Computed values

(Be, Zr)-codoped AlN in the rocksalt structure (4.17% and 4.17% of cation sites, respectively), cell and ions relaxed to zero stress, single Al44Be2Zr2N48 SQS cell
functional: r2SCAN+rVV10
ECN of N: 5.8
average length of bonds to N: 2.018 Å

antipolar orthorhombic (Pbca) HfO2 with N on 3.12% of the anion sites and F on 3.12% of the anion sites, variable-cell relaxation to zero stress, Hf32O60N2F2 supercell
functional: r2SCAN+rVV10
ECN of N: 4.0
average length of bonds to N: 2.111 Å

polar Pca2₁ Hf0.5Zr0.5O2 with anion-site N at 3.12% and charge-compensating O vacancies at 1.56% of the O sites, in-plane lattice fixed to the polar phase's (001) plane at -2% biaxial strain, most stable orientation of this phase, one Hf16Zr16O61N2 special quasirandom structure
functional: r2SCAN+rVV10
ECN of N: 3.8
average length of bonds to N: 2.130 Å

layered hexagonal GaN alloyed with Be and Zr (16.7% and 16.7% of the cation sublattice, respectively), flat layers imposed, cell and ions relaxed to zero stress, single Ga32Be8Zr8N48 SQS cell
functional: r2SCAN+rVV10
ECN of N: 3.3
average length of bonds to N: 1.915 Å

layered hexagonal GaN alloyed with Mg and Si (16.7% and 16.7% of the cation sublattice, respectively), flat layers imposed, wz (0001) in-plane lattice, ε∥ = -2%, 1 SQS, Ga32Mg8Si8N48
functional: r2SCAN+rVV10
ECN of N: 3.1
average length of bonds to N: 1.812 Å

layered hexagonal GaN alloyed with Li and Si (12.5% and 25% of the cation sublattice, respectively), flat layers imposed, cell and ions relaxed to zero stress, single Ga30Si12Li6N48 SQS cell
functional: r2SCAN+rVV10
ECN of N: 3.7
average length of bonds to N: 1.898 Å